Computed values

| Compound | Space group | Theory | nb(589 nm) | Principal refractive index at 589 nm (axis inclined 30° to c) | RI at 589 nm (vibration direction 13° from a) |
|---|---|---|---|---|---|
| AuVO4 | Cc | r²SCAN+rVV10 shifted to the HSE06 gap | 2.06 | 2.18 | 2.71 |